| Crystal | Symmetry | Case | Functional | Remark | Result |
|---|---|---|---|---|---|
| the reaction cyclo[CH(SiCl2)CHCHCHCH]* → (Cp)* + SiCl2* on Co/Si-terminated CoSi(100) | - | - | optB88-vdW//rev-vdW-DF2 | the same calculation in rev-vdW-DF2 missed its lab check | activation barrier relative to the adsorbed reactant 0.61 eV |
| gaseous TiCl3(NH3)⁻ | - | triplet, anion of: amminetrichlorotitanium | ωB97X-D3(BJ) | - | stockholder (Hirshfeld) charge on Ti 0.12 e; Hirshfeld charge on each Cl atom -0.44 e; Hirshfeld charge of the ammine ligand 0.20 e; Hirshfeld spin population on the Ti atom 1.80; Hirshfeld spin density on each chlorine atom 0.05; Hirshfeld spin population of the ammine ligand 0.05 |
| TiO2 in the rutile structure | - | (001) film strained 25% of the way to the lattice of SnO2, space group I212121, the ideal rutile cell's axes a ≤ b | PBEsol | not checked against measurements; its symmetry isn't settled | cell length a 4.637 Å; unit-cell edge length b 4.637 Å; cell length c 2.924 Å; unit-cell volume per formula unit (V/Z) 31.44 Å³ |
| dehydrated amorphous SiO2 with strained, exposed Si sites and 1.4 free OH/nm² | - | C atom (in C2F3O2; bonded to 3 F and C) of reacted CF3COOH (split into C2F3O2 (on Si) and H (on O)), coverage 0.69 per nm² | HSE06 ΔSCF on r2SCAN+rVV10 geometries | not checked against measurements; one small patch, and a learned potential made the glass; the surface is metastable, as it has a lower form; other products may be lower | C 1s core-level shift (CLS) from the line of C with bonds to 3 F and to C in gas-phase CF3COOH -0.50 eV |
| CCCHCHCC* dissociation into CHCHCC* and C2* on Mo(111) | - | - | optB88-vdW//rev-vdW-DF2 | not checked against measurements | ΔE of reaction with adsorbates at infinite separation 0.00 eV |
| TaSn2 | Fddd | r2SCAN structure, axes a < b < c | PBEsol + Boltzmann transport with a constant relaxation time | the same calculation in r2SCAN missed its lab check on Hall coefficients for a constant mean free path | ordinary R_H at 295 K (H ∥ a, low-field limit, negative if electron-like) -5.65 ×10⁻¹⁰ m³/C; ordinary low-field Hall coefficient R_H for B ∥ b at 295 K (negative for electrons) -3.88 ×10⁻¹⁰ m³/C; 295 K low-field ordinary Hall coefficient (B along c, electrons negative, holes positive) 1.67 ×10⁻¹⁰ m³/C; low-field ordinary Hall constant at 295 K, averaged over field directions (positive if hole-like) -2.62 ×10⁻¹⁰ m³/C |
| gaseous RhHF2 | - | name: difluorohydridorhodium | r2SCAN-D4//ωB97X-D3(BJ) | the singlet is spin-contaminated, so the true gap is probably about twice this | singlet–triplet electronic energy gap (E_S − E_T) 0.32 eV |
| ZrPt | Cmcm | r2SCAN structure, axes a < c < b | HSE06 | the lattice has imaginary phonons at 295 K in one or more functionals | resistivity–mean free path product for transport along a, constant-λ approximation 13.0 ×10⁻¹⁶ Ω m²; ρ₀λ product along b (constant mean free path approximation) 23.5 ×10⁻¹⁶ Ω m²; product of bulk resistivity and electron mean free path for current along c, with constant mean free path 23.9 ×10⁻¹⁶ Ω m²; resistivity times electron mean free path (same λ for all states, from the directional mean of the conductivity) 18.6 ×10⁻¹⁶ Ω m² |
| silicon | Fd-3m | in uniaxial strain normal to (111), lateral lattice held | r²SCAN | - | spacing of the Si-Si neighbours stretched most by the load at 15% strain in tension 2.683 Å; spacing of the Si-Si neighbours stretched most by the load at 18% strain in tension 2.778 Å; spacing of the Si-Si neighbours stretched most by the load at 21% strain in tension 2.883 Å |
| non-crystalline In–Ga–Zn oxide with [In]:[Ga]:[Zn] = 2:1:3 | - | O atom (bonded to 3 In and 2 Zn; 3.70 Å from the defect) at interstitial H (charge -1; as a hydroxyl; nearest metals Zn at 2.5 Å, Zn at 2.6 Å, In at 2.7 Å, In at 2.9 Å and Zn at 2.9 Å) | LAK on r2SCAN geometries | such values missed their lab check; a learned potential made the glass; it may ionize in a larger cell; metals trap two of the electrons, and in HSE06 such forms are almost never as stable as charge +1 | NQCC C_Q for ¹⁷O 1.09 MHz |
| gas-phase dissociative electron attachment e⁻ + dmamp → CH2NMe2⁻ + Me2CO | - | parent molecule: 1-dimethylamino-2-methyl-2-propoxyl radical | r2SCAN-D4//ωB97X-D3(BJ) | not checked against measurements | 0 K thermochemical threshold energy 0.29 eV |
| bare Al(111) | - | etch step HF(g) → F (on 1 Al) + H (on 3 Al) (HF breaking its H-F bond), 1.10 nm² cell | rev-vdW-DF2//r2SCAN+rVV10 | not checked against measurements | intrinsic barrier from the adsorbed state 0.24 eV; transition-state energy relative to the separated reactants 0.09 eV; barrier height for the reverse reaction 1.29 eV |
| Cl/Ge(001)-(2×1), Cl-covered everywhere but the reaction site | - | reaction Si3H8(g) → Si2H5* + SiH3* (dissociative adsorption) at the two atoms of one dimer (bare Ge and bare Ge), 2.56 nm² cell | r2SCAN+rVV10 | - | TS bond distance Si-Ge, shorter of the two bonds formed in the reaction 2.82 Å; TS bond distance Si-Ge, longer of the two bonds formed in the reaction 3.28 Å; transition-state interatomic distance of the Si–Si bond broken in the reaction 2.62 Å; ν_i(TS), lower bound 49 cm^-1 |
| an O vacancy in amorphous InGaZnO4 of low density (5.53 g/cm³) | - | - | r²SCAN | a learned potential made the glass; probably too shallow; leaves out levels buried in the valence band; some of its traps are shallow in r2SCAN, and may ionise in a larger cell | site-to-site spread (SD) of the occupied defect Kohn-Sham eigenvalue, charge state 0 0.28 eV |
| monoclinic ZrO2 | P21/c | interstitial F, net spin 1 μB at charge 0 and 0 μB at charge -1, in a metastable form at charge -1 | HISS | such values missed their lab check | FWHM at 0 K of the luminescence from electron capture by a centre of charge 0 0.68 eV |
| CH2C(CH)OH* dissociation to CH2C(CH)O* + H* at the (111) surface of rhodium | - | - | rev-vdW-DF2 | - | stretched O-H bond length in the TS geometry (bond breaking) 1.44 Å; magnitude of the imaginary frequency at the transition state in the rigid-slab approximation 1156 cm^-1; net adsorbate charge at the transition state from Bader analysis -0.43 e; ΔZPE‡ (forward) -0.20 eV |
| pair of neutral K and Mn atoms in vacuum | - | lowest electronic state found, head-on collision, by centre-of-mass energy | scalar-relativistic Hartree-Fock | not checked against measurements | internuclear separation at closest approach for E = 1 eV 2.808 Å; internuclear separation at closest approach for E = 3 eV 2.256 Å; internuclear separation at closest approach for E = 10 eV 1.691 Å; internuclear separation at closest approach for E = 30 eV 1.293 Å; internuclear separation at closest approach for E = 100 eV 0.944 Å; internuclear separation at closest approach for E = 300 eV 0.702 Å |
| K single atom on pristine 2D hexagonal bilayer SiO2, free-standing | - | where it lands | r2SCAN+rVV10 | - | Bader charge on the K atom 0.78 e; Hirshfeld spin moment of K 0.18 μ_B; net spin magnetization 1 μ_B; distance of closest approach between K and O atoms 2.92 Å; distance of closest approach between K and Si atoms 3.62 Å |
| reaction O2* → 2 O* on Ru(0001) precovered with 2.0 tmm per nm² | - | 1.02 nm² cell, tmm: trimethylenemethane | harmonic transition-state theory on r2SCAN+rVV10//rev-vdW-DF2 | the same calculation in rev-vdW-DF2 missed its lab check on clean surfaces' barriers; any barrier to entering the layer is left out; no saddle, as the path falls straight to the products | log10(reaction probability per collision from the gas) at 300 °C, site blocking by the layer ignored 0.0 |
| aqueous reaction H2O + H14Si9 (SMILES [SiH2]1[SiH]2[SiH2][SiH]3[SiH2][SiH]1[SiH2][SiH]3[SiH2]2) → H16OSi9 (SMILES O[SiH]1[SiH2][SiH]2[SiH2][SiH2][SiH2][SiH]([SiH2]1)[SiH2]2) | - | undissociated molecules at 1 mol/L in pure water, no explicit solvent | r2SCAN-D4/SMD//B3LYP-D4 | checked against only a few measurements | ΔG at 25 °C -39.0 kJ/mol |
| gas-phase reaction Ta(NEt2)5 + NH3 → Ta(NH2)(NEt2)4 + HNEt2 | - | - | ωB97M(2)//PBE0-D3(BJ) | not checked against measurements; the barrier from the reactants' complex may be much higher | single-step enthalpy barrier at 298 K from separated reactants 31.7 kJ/mol |
| single Pd adatom on a (1×1) Pd monolayer on Cu(111) | - | - | transition-state theory on PBEsol | not checked against measurements; the adatom is metastable, as it's lower once it enters or rearranges the surface; the added element's arrangement is assumed; the prefactor is assumed, and may be tenfold off | surface-diffusion hop rate per path, lowest-barrier direction, 25 °C 1.5e+11 s⁻¹ |
| Ge-substituted wurtzite Al0.67Sc0.33N (cation-site fraction 12.5%) with compensating cation vacancies (cation-site fraction 4.17%) | - | stress-free, one quasi-random Al24Sc16Ge6N48 cell | HSE06 on r2SCAN+rVV10 geometries | this method missed its lab check | calculated band gap (counting any defect levels) 3.43 eV |
| Cl ligand detachment on Al-terminated Al3Ti(110) (Al(CH3CH(CH2)CH3)Cl → Al(CH3CH(CH2)CH3) + Cl, all species adsorbed) | - | - | rev-vdW-DF2 | this method puts whole depositions too far uphill | ΔE of reaction with adsorbates at infinite separation 0.26 eV |